Simulation summary

compound & symmetry & case & functional & remark & γ_surf [J/m²] \\
\hline
VMo4(001) surface & #12 & film thickness 10.7 Å & r²SCAN & - & 3.4 \\
Ag5Cu3(100) surface & #107 & film thickness 7.9 Å & r²SCAN & - & 1.1 \\
LiSbO3 & R-3c & (11-20) surface, 5.2 Å film & HSE & - & 1.4 \\
KRuO3(10-11) surface & #166 & film thickness 17.9 Å & SevenNet-l3i5 (machine-learned potential) & - & 0.2 \\
Sc3VRu4 & P4/mmm & (110) surface, 4.4 Å film & r²SCAN+SOC & doubtful: it includes the strain energy of another functional's geometry & 2.1 \\
Zr2Ni3Sn2(11-20) surface & #160 & film thickness 10.9 Å & r²SCAN & - & 1.7 \\
Pd4Bi3(101) surface & #139 & film thickness 10.4 Å & HSE & doubtful: it includes the strain energy of another functional's geometry & 0.8 \\
Sc3NiAl3Si2 & P-62m & (10-10) surface, 17.0 Å film & HISS & doubtful: it includes the strain energy of another functional's geometry & 1.4 \\
CdZn4SeTe4(100) surface & #44 & film thickness 8.6 Å & rev-vdW-DF2 & doubtful: it includes the strain energy of another functional's geometry & 0.4 \\
HgZn3S3Te & P3m1 & (11-20) surface, 6.0 Å film & GGA-PBEsol & - & 0.3 \\
Rh5NiIn6(001) surface & #10 & film thickness 13.7 Å & HSEsol & doubtful: it includes the strain energy of another functional's geometry & 1.4 \\
La2Ni4P3(100) surface & #119 & film thickness 3.9 Å & HSE & doubtful: it includes the strain energy of another functional's geometry & 1.5 \\